Calculated properties

HSE06 on r²SCAN geometries run on amorphous In-Ga-Zn oxide (In:Ga:Zn = 2:1:3), O atom (of a hydroxyl; neighbours Zn at 2.00 Å (which has 4 O), In at 2.14 Å (5 O), In at 2.15 Å (5 O); H at 0.980 Å; 0.98 Å from the defect) at an O vacancy with two H 3.6 and 3.9 Å away (charge +2; as one H on metal and a hydroxyl; the missing O was bonded to 1 In and 3 Zn; the metals nearest to the vacant site are Zn at 1.7 Å, Zn at 2.2 Å, Zn at 2.2 Å, In at 2.5 Å and Zn at 3.0 Å) (remark: such values missed their lab check; a learned potential made the glass) finished: C_Q(¹⁷O) = -5.46 MHz, EFG asymmetry parameter η = 0.13
HSE06 on r²SCAN geometries run on In-Ga-O in the amorphous phase (In:Ga at. ratio 1:1), O atom (bonded to 2 In and 2 Ga; 2.72 Å from the defect) at an O vacancy holding two H (charge +2; as one H on metal and a hydroxyl; the missing O was bonded to 3 Ga; nearest metals Ga at 1.9 Å, Ga at 2.0 Å, Ga at 2.4 Å, In at 3.3 Å and Ga at 3.3 Å) (remark: such values missed their lab check; a learned potential made the glass) finished: C_Q(¹⁷O) = 3.96 MHz